DFT results

formula & symmetry & system & functional & ionization potential [eV] \\
\hline
AsIn$_4$P$_2$Sb & Cm, No. 8 & (010) slab, t$_{film}$ = 6.4 Å & GGA-PBE & 4.85 \\
CaO$_6$V$_2$ & C2/m, No. 12 & (110) slab, t$_{film}$ = 6.9 Å & GGA-PBEsol & 7.41 \\